formula; symmetry; case; theory; remark; result
Ni2InO4; I4_1/amd, no. 141; -; r²SCAN; -; "density of electronic states g(E) within roughly 0.4 eV on either side of the Fermi level 0.367 states/eV per atom; spin polarisation near the Fermi level 97.98 %; maximum atom-resolved spin moment 1.341 μ_B"
anti-ThCr2Si2-type La2BiO2; -; Nb on the La site (NbLa), 1 in 10; GGA-PBEsol; -; density of electronic states g(E) within roughly 0.4 eV on either side of the Fermi level 0.298 states/eV per atom
Hf3Pt4Si4; C2/m, no. 12; Sb on the Si site (SbSi) (next to 3 Hf and 6 Pt), 1 in 12; r²SCAN; -; "lattice parameter a 7.898 Å; lattice parameter b 13.14 Å; lattice parameter c 4.037 Å; average distance from the dopant site to its 9 nearest neighbors 2.786 Å; volumetric strain based on volume per atom 2.360 %"
LaScTiRuO6; R3, no. 146; -; r²SCAN; -; volume per atom 12.3 Å3/atom
ordered MgS0.2Se0.8; Immm, no. 71; Sb on the S site (SbS), 1 in 7; r²SCAN; -; "net spin magnetisation per cell 1 μ_B; maximum atom-resolved spin moment 0.359 μ_B"
SrMg2Cu2Sn2; R-3m, no. 166; In on the Mg site (InMg), 1 in 8; r²SCAN; -; density of electronic states g(E) within roughly 0.4 eV on either side of the Fermi level 0.240 states/eV per atom
Au2In; -; (101)-oriented slab, about 9 Å thick, with Sn for the outermost In; GGA-PBEsol; -; electron work function 4.54 eV
Zn3Al; P4/mmm; -; MACE-MPA-0 (machine-learned potential); -; lowest zone-centre optic mode frequency (negative when imaginary) 53.75 cm⁻¹
Mn3Fe5; R-3m, no. 166; -; GGA-PBEsol; "not the ground state; doubtful"; E_form 0.04 eV/atom
wolframite-type indium vanadate; -; Ti on the In site (Ti(In)), 1 in 4; HSE; -; "lattice parameter a 4.643 Å; lattice parameter b 5.656 Å; lattice parameter c 4.901 Å; average distance from the dopant site to its 6 nearest neighbors 2.016 Å; volumetric strain based on volume per atom -1.661 %"
tungsten trisulfide; P6/mmm, no. 191; -; r²SCAN; -; volume per atom 27.6 Å3/atom
PbAt2; R-3m; sheet, 2 layers; rVV10; -; ionization potential (IP) 5.85 eV
Pd5SnGe; P4/mmm; Cd substituting for Sn, 1 in 4; GGA-PBEsol; -; substitutional energy 0.92 eV
InFe2Co9N3; P-3m1; -; r²SCAN; -; "density of electronic states g(E) within roughly 0.4 eV on either side of the Fermi level 0.550 states/eV per atom; spin polarisation near the Fermi level -71.12 %; maximum atom-resolved spin moment 3.289 μ_B; excess enthalpy over a mechanical mixture of Pm-3m FeCo3N and Pm-3m InCo3N 2.869 meV/atom"
SrRh2SiAs; I4mm, no. 107; -; GGA-PBEsol; -; density of electronic states g(E) within roughly 0.4 eV on either side of the Fermi level 0.529 states/eV per atom
Na2PdCl6; R-3; sheet, 2 layers; HSE06+D3; -; electron affinity (EA) 5.71 eV